Calculations on tungsten at the titanium position (site 1 of 3) in Ti₅C₃Si₂ MAX phase (1 in 20) with r²SCAN yield an energy of substitution of 1.43 eV.
Calculations on Re substituting for Si (4-fold site) in BaSi4O9 (P-6c2) (1 in 8) with r²SCAN yield an energy of substitution of 6.83 eV.
Calculations on nickel at the silicon position in Al3 Fe1 Si2 Y3 (P6̄2m) (1 in 6) with MACE-MPA-0 (machine-learned potential) yield an energy of substitution of 0.89 eV.
Calculations on tin at the gallium position (site 1 of 2) in Ca1 Ga4 O7 (C2/c) (1 in 8) with GGA-PBEsol yield an energy of substitution of 2.28 eV.
With GGA-PBEsol, we obtain for niobium at the hafnium position in ordered Hf₀.₅Ti₁.₅Al (P3̄m1) (1 in 6) an energy of substitution of 0.05 eV.
Calculations on sodium at the niobium position in Nb1 S1 (P3m1) (1 in 18) with HSE (remark: doubtful: the cell isn't fully relaxed) yield an energy of substitution of -0.08 eV.
Calculations on Br substituting for Te in CdZn2S2Te (Imm2) (1 in 5) with r²SCAN+D4 (remark: doubtful: a missing or small moment may come from starting with too little spin, or none) yield an energy of substitution of 0.05 eV.
Calculations on chromium at the manganese position in Ba1 Mn1 Ni1 P2 (I4̄m2) (1 in 5) with GGA-PBEsol yield an energy of substitution of 0.21 eV.
Calculations on Sb substituting for Ge (site 2 of 13) in Ge13SiC2 (P1) (1 in 26) with r²SCAN yield an energy of substitution of 0.42 eV.
With HSE, we obtain for aluminum at the indium position in In2 Mg6 N1 (P4/mmm) (1 in 8) (remark: doubtful: it includes the strain energy of another functional's geometry) an energy of substitution of 0.43 eV.
With LDA, we obtain for silicon at the aluminum position (next to 4 P) in Al3 In1 P3 Sb1 (R3m) (1 in 12) (remark: doubtful: it includes the strain energy of another functional's geometry) an energy of substitution of 1.77 eV.
Calculations on Sn substituting for Ga in AuGa2 (I4/mmm) (under -1% of biaxial strain in the (001) plane, 1 in 16) with PET-OMAD-S (machine-learned potential) yield an energy of substitution of 0.37 eV.
Calculations on rhenium at the aluminum position in Al2 Ru1 (I4/mmm) (1 in 18) with r²SCAN+rVV10 yield an energy of substitution of 2.37 eV.
With PBEsol+D3, we obtain for P substituting for S in LiLuS2 (R-3m) (1 in 14) (remark: doubtful: it includes the strain energy of another functional's geometry) an energy of substitution of 3.48 eV.
With r²SCAN+D3(BJ), we obtain for phosphorus at the selenium position (site 4 of 4) in Ga5 In3 Se4 Te4 (Pm) (1 in 8) an energy of substitution of 1.54 eV.
Calculations on Mo substituting for Ta in TiTaW (P3m1) (1 in 9) with GGA-PBEsol yield an energy of substitution of -0.26 eV.
With HSE, we obtain for lead at the titanium position in D019 Ti₃Al (1 in 18) (remark: doubtful: it includes the strain energy of another functional's geometry) an energy of substitution of 0.86 eV.
With r²SCAN, we obtain for silver at the copper position (site 2 of 5) in Cu10 Sr1 Zr1 (Pmmm) (1 in 20) an energy of substitution of -0.04 eV.
Calculations on gadolinium at the protactinium position in fluorite PaO₂ (1 in 8) with GGA-PBEsol yield an energy of substitution of -0.83 eV.
With HSE, we obtain for phosphorus at the nitrogen position in Mo3 N6 Ti1 Zr2 (P312) (1 in 18) (remark: doubtful: it includes the strain energy of another functional's geometry) an energy of substitution of 1.88 eV.
With r²SCAN, we obtain for phosphorus at the tellurium position (next to 3 K, 1 Sc and 2 Y) in K2 Sc1 Te4 Y1 (P2/m) (1 in 16) (remark: doubtful) an energy of substitution of 1.89 eV.
With r²SCAN, we obtain for ruthenium at the rhodium position in F6 In1 Rh1 (R3̄) (1 in 4) an energy of substitution of -0.11 eV.
With GGA-PBEsol, we obtain for lithium at the copper position (4-fold site) in As4 Cu3 La2 Pd1 (C222) (1 in 9) an energy of substitution of -0.99 eV.
Calculations on arsenic at the silicon position in Al3 Pd1 Sc3 Si2 (P31m) (1 in 6) with r²SCAN-L yield an energy of substitution of -0.27 eV.
With r²SCAN+rVV10, we obtain for silicon at the arsenic position (5-fold site) in As4 Hf1 Ni3 Pd1 Ti1 Zr1 (P1) (1 in 12) an energy of substitution of 0.59 eV.
With GGA-PBEsol, we obtain for Ta substituting for Zr in Zr2WGe2 (P4/mbm) (1 in 12) an energy of substitution of 1.22 eV.
With GGA-PBEsol, we obtain for tantalum at the yttrium position in Cu1 Pt2 Y1 (I4/mmm) (1 in 8) (remark: doubtful) an energy of substitution of 0.53 eV.
With OFR2, we obtain for tin at the gallium position in Ga1 Zn1 Zr4 (I422) (1 in 4) (remark: doubtful: it includes the strain energy of another functional's geometry) an energy of substitution of 0.18 eV.
Calculations on Cd substituting for Zn (next to 4 Te) in Hg2Zn2STe3 (Cm) (1 in 8) with HSE (remark: doubtful: it includes the strain energy of another functional's geometry) yield an energy of substitution of 0.21 eV.
Calculations on tin at the aluminum position (site 1 of 2) in Al3 Pd4 Ti1 (R3̄m) (1 in 12) with GGA-PBEsol yield an energy of substitution of 1.23 eV.
Calculations on tantalum at the zirconium position in Se4 Sn1 Zr1 (Pmn2₁) (1 in 4) with r²SCAN (remark: doubtful: it includes the strain energy of another functional's geometry) yield an energy of substitution of 1.60 eV.
With optB88-vdW, we obtain for aluminum at the boron position in B2 Ir2 Sr1 (Fddd) (1 in 12) (remark: doubtful: it includes the strain energy of another functional's geometry) an energy of substitution of 0.51 eV.